Task: estimate the HSE06 ΔSCF on r2SCAN+rVV10 geometries result for an I atom (bonded to Si) of intact adsorbed SiH2I2 on a-Al2O3 with F coverage of 7.2 nm⁻² (coverage 0.90 per nm²) (remark: its lab check passed, but had no case like this; one small patch, and a learned potential made the glass; the surface is metastable, as it has a lower form).
Answer: I 3d5/2 binding energy (referenced to the vacuum level of the adsorbate-free surface, calibrated to one measured line) 626.74 eV

Task: estimate the RPBE ΔSCF on r2SCAN+rVV10 geometries result for an I atom (bonded to Hf, and to 2 Co of the surface; one of 3 alike) of intact adsorbed HfI4 on clean Co(0001) (coverage 1.19 per nm²) (remark: its lab check passed, but had no case like this).
Answer: EB(I 3d5/2) (EF = 0, calibrated to one experimental line) 619.98 eV